First-principles data

GdSc4In3O12 (P3m1, No. 156) by MACE-MPA-0 (machine-learned potential) (remark: doubtful: the cell and its end members may not have kept one structure) -> energy of mixing ΔE_mix (reference states: GdScO3 and ScInO3, both in space group P-3m1) 13.31 meV per atom
GdSc2InO6 (P-3m1, No. 164) by PBE (remark: doubtful: the cell and its end members may not have kept one structure) -> energy of mixing ΔE_mix (reference states: GdScO3 and ScInO3, both in space group P-3m1) 13.36 meV per atom